Computed values

| formula | symmetry | method | remark | formation energy per atom [eV atom⁻¹] | lab value |
|---|---|---|---|---|---|
| SnMgS2 | P-6m2 | LDA | doubtful: it includes the strain energy of another functional's geometry | -0.70 | - |
| copper indium oxide | P3m1, #156 | GGA-PBEsol | - | -0.91 | - |
| Lu2SbBi | R-3m, #166 | MACE-MPA-0 (machine-learned potential) | - | -0.88 | - |
| TiW2B6 | R-3m | GGA-PBE | - | -0.46 | - |
| CdIn2SiO6 | P-6m2, #187 | GGA-PBEsol | doubtful: it includes the strain energy of another functional's geometry | -1.59 | - |
| BaSrHfZrO6 | F-43m | WC | doubtful: it includes the strain energy of another functional's geometry | -3.38 | - |
| Sn2C3 | R-3m, #166 | r²SCAN | doubtful: it includes the strain energy of another functional's geometry | 1.13 | - |
| AuCdSb3 | I4mm, #107 | PET-OMat-S (machine-learned potential) | doubtful: it includes the strain energy of another functional's geometry | 0.09 | - |
| lanthanum zinc titanate | R-3, #148 | MACE-MPA-0 (machine-learned potential) | - | -3.13 | - |
| MoHfTe4 | P-6m2 | rev-vdW-DF2 | - | -0.43 | - |
| BaTi2HfO6 | R3, #146 | GGA-PBE | doubtful | -2.97 | - |
| MoSi2-type Au2Al | I4/mmm | MACE-MPA-0 (machine-learned potential) | - | -0.31 | Au2Al (γ): formation enthalpy = -104.7 kJ/mol |